DFT results

## m-HfO<sub>2</sub>, lanthanum incorporated on the hafnium sublattice adjacent to interstitial lithium, charge +1, spin 1/2, about C1 symmetry, nucleus: Hf with 7 O at 2.03 to 2.73 Å and 1 Li at 2.58 Å, 2.73 Å from the atom with the most spin
HSE06 hybrid DFT results
remark: the isotropic part lacks core polarization
principal ¹⁷⁷Hf hyperfine value (smallest in size): -13.1 MHz
principal ¹⁷⁷Hf hyperfine value (middle in size): -13.5 MHz
principal ¹⁷⁷Hf hyperfine value (largest in size): -14.6 MHz